Simulation summary

With r2SCAN, we obtain for Ge4 La2 Pt3 Zr1 (#115) a Zr quadrupolar coupling constant C_Q (absolute value) of 6.40 MHz and a maximum zirconium nuclear quadrupole resonance (NQR) frequency of 1.92 MHz. Calculations on Br4 Cl3 Se1 Y3 (#156) with r2SCAN+rVV10 yield a Cl quadrupolar coupling constant C_Q (absolute value) of 10.2 MHz and a maximum chlorine nuclear quadrupole resonance (NQR) frequency of 5.33 MHz. With r2SCAN, we obtain for Ag1 Cu1 Sr1 (#187) a Cu quadrupolar coupling constant C_Q (absolute value) of 22.3 MHz, a maximum copper nuclear quadrupole resonance (NQR) frequency of 11.1 MHz, an EFG tensor eigenvalue V_zz for Ag of 8.59 ×10²¹ V/m² and an EFG asymmetry parameter η at the Ag site of 0.00. Calculations on As1 Sb1 Se3 (#62) with r2SCAN+rVV10 yield an As quadrupolar coupling constant C_Q (absolute value) of 13.3 MHz and a maximum arsenic nuclear quadrupole resonance (NQR) frequency of 6.63 MHz. Calculations on Co2 Ir1 Sb6 (#162) with r2SCAN yield a Sb quadrupolar coupling constant C_Q (absolute value) of 373 MHz and a maximum antimony nuclear quadrupole resonance (NQR) frequency of 111 MHz. With r2SCAN+U, we obtain for MgCoCm2O6 (#14) a Co quadrupolar coupling constant C_Q (absolute value) of 145 MHz and a maximum cobalt nuclear quadrupole resonance (NQR) frequency of 30.9 MHz. With r2SCAN, we obtain for Mg2HfZn6 (Immm) a Hf quadrupolar coupling constant C_Q (absolute value) of 955 MHz and a maximum hafnium nuclear quadrupole resonance (NQR) frequency of 189 MHz. Calculations on In1 O8 Ta1 Te2 (#29) with r2SCAN yield a Ta quadrupolar coupling constant C_Q (absolute value) of 1905 MHz and a maximum tantalum nuclear quadrupole resonance (NQR) frequency of 408 MHz. Calculations on Li1 Na3 O6 Tc2 (#12) with r2SCAN yield a Tc quadrupolar coupling constant C_Q (absolute value) of 5.97 MHz and a maximum technetium nuclear quadrupole resonance (NQR) frequency of 0.995 MHz. With r2SCAN, we obtain for La2 Mn2 N1 Si2 (#12) a N quadrupolar coupling constant C_Q (absolute value) of 0.190 MHz and a maximum nitrogen nuclear quadrupole resonance (NQR) frequency of 0.180 MHz. Calculations on Ag1 Gd3 In3 Ni1 Pd1 (#174) with r2SCAN yield a Ni quadrupolar coupling constant C_Q (absolute value) of 11.0 MHz, a maximum nickel nuclear quadrupole resonance (NQR) frequency of 5.48 MHz, an EFG tensor eigenvalue V_zz for Pd of 14.1 ×10²¹ V/m², an EFG asymmetry parameter η at the Pd site of 0.00, a Pd quadrupolar coupling constant C_Q (absolute value) of 225 MHz and a maximum palladium nuclear quadrupole resonance (NQR) frequency of 67.4 MHz. With r2SCAN, we obtain for NiRuIrPt (P4mm) a Ru quadrupolar coupling constant C_Q (absolute value) of 13.3 MHz and a maximum ruthenium nuclear quadrupole resonance (NQR) frequency of 4.00 MHz. With r2SCAN, we obtain for ZrIr2Zn (P4/mmm) a Zn quadrupolar coupling constant C_Q (absolute value) of 2.77 MHz and a maximum zinc nuclear quadrupole resonance (NQR) frequency of 0.832 MHz. Calculations on B3 Nb1 Ni1 (#63) with r2SCAN yield a Ni quadrupolar coupling constant C_Q (absolute value) of 16.4 MHz and a maximum nickel nuclear quadrupole resonance (NQR) frequency of 8.74 MHz. Calculations on Ge1 O1 (#31) with r2SCAN+rVV10 yield an O quadrupolar coupling constant C_Q (absolute value) of 6.33 MHz and a maximum oxygen nuclear quadrupole resonance (NQR) frequency of 1.88 MHz. Calculations on LaCuAl (Pnma) with r2SCAN yield a Cu quadrupolar coupling constant C_Q (absolute value) of 5.27 MHz, a maximum copper nuclear quadrupole resonance (NQR) frequency of 2.82 MHz, an EFG tensor eigenvalue V_zz for Al of -0.46 ×10²¹ V/m², an EFG asymmetry parameter η at the Al site of 0.69, an Al quadrupolar coupling constant C_Q (absolute value) of 1.64 MHz and a maximum aluminum nuclear quadrupole resonance (NQR) frequency of 0.457 MHz.